At the MACE-MPA-0+D3(BJ) (machine-learned potential) level, a Sn-on-Zn substitution in stannite-type Cu2ZnGeTe4 (site fraction 1/4) shows a ΔE_sub of 0.91 eV.
At the WC level, rubidium lithium oxide (RbLiO) (Pnma) (remark: doubtful: it includes the strain energy of another functional's geometry) shows an E_f of -1.52 eV atom⁻¹.
According to PET-MAD-S 1.6 (machine-learned potential), indium silver gold arsenide (In4AgAu3As8) (P-1) (remark: doubtful: it relaxed to a cell whose proportions differ from the given one's by over 8%) has a compression modulus of 46 GPa.
According to HSEsol, a neutral N vacancy (site 2 of 5) in TaMo4N5 (Amm2) (50-atom cell) has a N(E) within ~0.4 eV of EF of 0.387 states/eV per atom.
At the GFN1-xTB (tight binding) level, neutral Mo on the Se site (site 2 of 5) in a sheet of NbMo4SSe9 (30-atom supercell) shows a N(E) within ~0.4 eV of EF of 0.230 states/eV per atom.
According to PBEsol, intermetallic Ru4CoAl5 (P4/mmm) has a N(E) within ~0.2 eV of EF of 0.740 states/eV per atom, a VRH shear modulus G of 112.8 GPa, a VRH-averaged elastic modulus E of 287.6 GPa, a single-crystal elastic constant C11 of 327.2 GPa, a single-crystal elastic constant C12 of 155.1 GPa and a single-crystal elastic constant C13 of 154.2 GPa.
At the PBEsol level, a Ni-on-As substitution in SrFe2NAs (Cmcm) (site fraction 1/6) (remark: doubtful: the cells may be in different spin or electronic states, so their differences needn't come from the stated change) shows a ΔE_sub of 2.13 eV.
According to HSE06, Sb substituting for Te in Cd3S2Te (Fdd2) (1 in 4) has a calculated max. energy gap near EF of 1.025 eV and a calculated energy gap between occupied and unoccupied states of 0.000 eV.